{"formula": "tetragonal SrCuPF", "sg": "#129", "xc": "r2SCAN meta-GGA", "density ρ [g cm⁻³]": 4.878, "average distance from each atom to its closest neighbor [Å]": 2.402, "a [Å]": 4.002, "c-axis length [Å]": 8.551, "average distance from the P site to its 4 nearest neighbors [Å]": 2.339}
{"formula": "monoclinic ordered Zn0.75Cd0.25S0.25Se0.25Te0.5", "sg": "#8", "xc": "HSE06 hybrid DFT", "density ρ [g cm⁻³]": 5.287, "average distance from each atom to its closest neighbor [Å]": 2.489, "a [Å]": 8.480, "unit cell dimension b [Å]": 8.427, "c-axis length [Å]": 7.279, "conventional unit cell angle β [deg]": 125.4}
{"formula": "rock-salt GaTe", "sg": "#225", "case": "biaxial ε∥ = +1.5%, (001) plane", "xc": "optB88-vdW", "density of states within about 0.2 eV of the Fermi energy [states/eV per atom]": 0.466, "Fermi-surface average of vF [10⁵ m/s]": 9.824, "E_strained − E_unstrained [meV/atom]": 2.602, "average of the two in-plane principal stresses (tension taken as positive) [GPa]": 1.174}
{"formula": "tetragonal AgCuHgSnS4", "sg": "#82", "xc": "DFT (PBEsol)", "VRH shear modulus G [GPa]": 19.66, "Hill Young's modulus EH [GPa]": 53.80, "elastic stiffness c11 [GPa]": 84.67, "elastic stiffness c12 [GPa]": 61.87, "elastic stiffness c13 [GPa]": 60.03, "elastic stiffness c33 [GPa]": 80.91}
{"formula": "tetragonal Pb3SnTi2O9", "sg": "#99", "xc": "MACE-MPA-0 (machine-learned potential)", "E_form [eV/atom]": -2.16}
{"formula": "Ca4Pd4ZnHg", "sg": "C2/m", "xc": "r2SCAN meta-GGA", "wavenumber of the lowest-lying optical phonon at the Brillouin zone centre (negative if imaginary) [1/cm]": 44.33}
{"formula": "cubic La6LuScO2", "sg": "#225", "case": "biaxial ε∥ = -0.5%, (001) plane", "xc": "WC", "density of states within about 0.2 eV of the Fermi energy [states/eV per atom]": 0.896}
{"formula": "AgZnGaSe3", "sg": "Cm", "xc": "MACE-MPA-0 (machine-learned potential)", "B0 [GPa]": 50}
{"formula": "Sc2ZrTiAu8", "sg": "I4/mmm", "xc": "PET-OMat-S (machine-learned potential)", "cell volume per atom [Å³/atom]": 18.4}
{"formula": "rhombohedral ordered Ga0.5Al0.5P0.25Sb0.75", "sg": "#160", "xc": "PET-OMat-S (machine-learned potential)", "remark": "without LO-TO splitting", "highest optical phonon frequency at Γ [1/cm]": 411}
{"formula": "rhombohedral NaSr2AgCl6", "sg": "#146", "xc": "PET-OMAD-S (machine-learned potential)", "cell volume per atom [Å³/atom]": 27.4}
{"formula": "InAl3P3Sb", "sg": "P3m1", "case": "on the lattice of GaAl3P3Sb", "xc": "HSE06 hybrid DFT", "computed minimum direct band gap [eV]": 1.121}